## Pd<sub>3</sub>AuY<sub>2</sub> in P4mm, tetragonal, under uniaxial strain of +0.5% in the [100] direction
r2SCAN meta-GGA results
volume: 20 Å³/atom

## Ga7AlTeSe7 in P3m1
HSE06+D3 results
calculated smallest direct gap: 1.473 eV

## TiTa<sub>4</sub>Hf<sub>3</sub>Si<sub>4</sub> in Amm2, orthorhombic, (001)-plane biaxial strain: -2%
r2SCAN+SOC results
density of states within about 0.4 eV of the Fermi level: 0.506 states/eV per atom

## CdMn<sub>3</sub>TeO<sub>8</sub> in Fdd2, orthorhombic
PBE+U results
volume: 14 Å³/atom

## Al<sub>4</sub>Ga<sub>2</sub>Sb<sub>5</sub>P in P3m1, trigonal
MS1 results
volume: 28 Å³/atom

## Ca<sub>2</sub>Sr<sub>2</sub>Sb<sub>2</sub>S in I4/mmm, tetragonal, using the Sr<sub>2</sub>Ca<sub>2</sub>Sb<sub>2</sub>Se cell parameters
TPSSh results
calculated smallest direct gap: 1.628 eV

## Se<sub>2</sub>S in C2, monoclinic
BLYP+D3 results
remark: doubtful
hole mass (harmonic mean over directions): 0.400 m_e

## Ga2Al5P7 in R3m, +1% uniaxial strain along [11-20]
HSE06 hybrid DFT results
volume: 21 Å³/atom